[r²SCAN] amorphous mixed oxide of indium, gallium and zinc in the atomic proportions 3:2:1, O atom (bonded to 1 In, 1 Ga and 1 Zn; 3.47 Å from the defect) at an O vacancy holding two H (charge +2; as one H on metal and a hydroxyl; the missing O was bonded to 2 In and 1 Zn; nearest metals In at 1.9 Å, Zn at 2.3 Å, In at 2.6 Å, Ga at 2.9 Å and Ga at 3.3 Å) (remark: not checked against measurements; a learned potential made the glass; without the cell's charged background, about 0.2 eV higher per unit of positive charge; with the core hole its sign may differ): initial-state O 1s core-level binding energy shift relative to the O average in the defect-free film = 0.31 eV, initial-state contribution to the O 1s binding energy shift, referenced to the same atom with no defect present = 0.47 eV
[scalar-relativistic r2SCAN] Ti + La system (two neutral atoms in free space), lowest-energy state found, classical scattering from the repulsive branch, La incident on Ti at rest, as a function of laboratory energy (remark: not checked against measurements): cross-section for nuclear stopping at an energy of 390 eV = 664 eV Å², cross-section for nuclear stopping at an energy of 1171 eV = 1240 eV Å², cross-section for nuclear stopping at an energy of 3902 eV = 2180 eV Å², cross-section for nuclear stopping at an energy of 11706 eV = 3410 eV Å²
[DD-PBE0] one added water molecule (whole or as two hydroxyls) in amorphous In-Zn oxide (In:Zn = 2:1), at a site beside a void where it rests at charge 0 as two hydroxyls, with O bonded to In at 2.20 Å, In at 2.31 Å, In at 2.40 Å, and O bonded to Zn at 2.02 Å, In at 2.26 Å, Fermi level at the conduction band minimum, against water vapour (remark: a learned potential made the glass; not checked against measurements, and a related check on crystals missed; without dispersion; one site in one model): defect formation energy, q = 0 = -1.24 eV
[DD-RSH-CAM] alpha-AlF3 (R-3c), Si on F's site (remark: a charge may not be stable): zero-phonon line for hole capture in charge state +2 = 8.31 eV, reorganisation energy λ for hole capture by a centre of charge +2 = 3.97 eV, average phonon energy ⟨ħω⟩ for hole trapping at a defect of charge +2 = 60 meV, lower bound to the Huang-Rhys S factor for hole capture at a centre in charge state +2 = 66.6, classical activation barrier to radiationless hole capture at a centre of charge +2 = 1.18 eV, PL peak position for radiative hole capture by the +2 charge state = 4.34 eV
[RPBE//r2SCAN+rVV10] clean Ge(001)-2×1, with its top layer of P, reaction 2 P (top layer) → P2(g) + a dimer vacancy (desorption of a group V dimer) at the two atoms of one dimer (bare P and bare P), 2.56 nm² cell (remark: not checked against measurements; for the first to leave a perfect terrace): reaction energy with products at infinite separation = 3.78 eV
[GGA-PBEsol] polar orthorhombic (Pca21) Hf0.5Zr0.5O2 with Y on 6.25% of the cation sites and compensating vacancies on 1.56% of the O sites, (111) film at +3% biaxial strain, one quasi-random Hf15Zr15Y2O63 cell, single domain, axis 1 the long one and 3 along the polarization as counted from fluorite (remark: not checked against measurements): C11 = 224 GPa, C22 = 330 GPa, C33 = 340 GPa, C23 = 92 GPa, C13 = 53 GPa, C12 = 65 GPa
[PBEsol on rescaled r2SCAN geometries] TiSi2 (Fddd), free-standing [100] nanowire (d = 0.47 nm), a < b < c setting, 6 atoms per wire unit cell, composition Ti2Si4 (remark: partly reconstructed from the ideal cut; another spin state competes): N(EF) = 0.727 states/(eV atom)
[r2SCAN on r2SCAN+rVV10 geometries] (110) surface of molybdenum with a 2×1 superstructure of oxygen in threefold hollows at half-monolayer coverage, B atom (in BH3; bonded to 3 H, and to O and Mo of the surface) of reacted B2H6 (split into B2H5 (on Mo and O) and H (on Mo)), 0.89 nm⁻² coverage (remark: other products may be lower): net Bader charge of the boron atom in the ground state = 1.92 e, final-state partial charge on B from Bader analysis, including the charge of the core hole = 0.53 e, screening electrons gained by the adsorbate with the core hole (Bader count, which overstates charge transfer) = 0.68
[optB88-vdW//r2SCAN+rVV10] bare Cu(111) slab, reaction Ru(tmm)(CO)3 → Ru(tmm)(CO)2* + CO* (Ru(tmm)(CO)3 = tricarbonyl(trimethylenemethane)ruthenium) at a full inhibitor layer of benzotriazole (bound by benzotriazole → C6H4N3* + ½ H2; 4.7 per nm²), 1.48 nm² periodic slab model (remark: not checked against measurements; a surface atom is drawn up, over an unknown barrier; from a constrained structure, not a true saddle): energy of the transition state with respect to the separated reactants = 2.23 eV, activation barrier from the adsorbed state = 2.79 eV, change in transition-state energy due to the inhibitor (inhibited − uninhibited, most favorable site on each) = 2.27 eV
[PBE0-D4//rev-vdW-DF2] gaseous Sb2Cl10 in the saturated vapor over solid Sb2Cl10 (SMILES [Cl][Sb-]1([Cl])([Cl])([Cl])[Cl+][Sb-]([Cl])([Cl])([Cl])([Cl])[Cl+]1), P21/c molecular crystal with 4 formula units in the primitive unit cell (remark: the same calculation in rev-vdW-DF2 missed its lab check on differences between like compounds; melting and decomposition are ignored): mole fraction at the temperature giving a vapor pressure of 1 Torr = 3.6e-08
[HSE06 on r2SCAN geometries] glassy Ga2O3, O atom (bonded to 3 Ga; 2.72 Å from the defect) at an O vacancy holding one H (charge +1; as H on metal; the missing O was bonded to 3 Ga; nearest metals Ga at 1.7 Å, Ga at 1.9 Å, Ga at 2.1 Å, Ga at 3.3 Å and Ga at 3.4 Å) (remark: such values missed their lab check; a learned potential made the glass): ¹⁷O C_Q = 4.15 MHz
[ωB97M-V/SMD//B3LYP-D4] cleavage of the Si–H bond in the Si(GeH3)2F–H cluster model of SiGe by HF2⁻ in aqueous solution, 3 additional explicit water molecules, 1 M etchant, associative mechanism (remark: this method missed its lab check): Gibbs free energy of association of the separated reactants into the reactant complex at 25 °C = 19.1 kJ mol⁻¹, Gibbs energy change from the separated reactants to the first intermediate (adduct) at 25 °C = 12.0 kJ mol⁻¹, free energy of the second transition state (Si–F bond formation and hydrogen transfer) with respect to the isolated reactants at 25 °C = 52.4 kJ mol⁻¹, ΔG of the second intermediate vs. separated reactants (adduct, 25 °C) = 45.1 kJ mol⁻¹, Gibbs energy of the third transition state relative to the separated reactants (Si-H breaks and H transfer, 25 °C) = 58.9 kJ/mol, G_rel of the product complex (25 °C, reference: infinitely separated reactants) = -91.8 kJ mol⁻¹
[rev-vdW-DF2//r2SCAN+rVV10] Cl-covered Si(001)-2×1, reaction PH3(g) + Cl* → PH2* + HCl(g) (exchange with a surface group; the two bonds swap partners) at a surface Ge atom next to Ge, 2.36 nm² cell (remark: not checked against measurements; includes a rearrangement after desorption): ΔE_des of the gaseous product = -0.31 eV
[PBE0-D3(BJ)//ωB97X-D3(BJ)] gas-phase dissociation CF3CH2 → CH2=CF2 + F, parent molecule: 2,2,2-trifluoroethyl radical (remark: not checked against measurements): BDE(0 K) = 2.69 eV
[r2SCAN+rVV10] Si2N2O with an amorphous structure, reaction Si-N + HF → Si-F + H-N of one molecule with one Si-N bond, lowest-lying among such bonds considered (remark: this method missed its lab check on reaction energies; a learned potential made the glass; the attacked bond doesn't fully break): energy change on reaction, starting from the free gas and the gas-free glass (negative when favoured) = -1.53 eV
[r²SCAN] amorphous InGaZnO4 (cooled at 3 K/ps), O atom (bonded to 3 Ga; 3.00 Å from the defect) at an O vacancy holding one H (charge -1; as H on metal; the missing O was bonded to 3 In; nearest metals In at 1.6 Å, In at 2.1 Å, In at 2.2 Å, Ga at 2.9 Å and Ga at 3.5 Å) (remark: such values missed their lab check; a learned potential made the glass; metals trap two of the electrons, and in HSE06 such forms are almost never as stable as charge +1): ¹⁷O C_Q = 5.17 MHz, quadrupolar asymmetry parameter ηQ = 0.57